Computed values

With r²SCAN, we obtain for the Sn₃Sc₁₀Sb₃ (0001) surface (P6̄2m, hexagonal) (remark: on the Sc side of (0001), next to Sc) a barrier to splitting adsorbed H2 in r2SCAN of 0.00 eV, an energy of H2's fragments side by side in r2SCAN of -1.59 eV and a transition-state energy for splitting H2 in r2SCAN of -0.19 eV.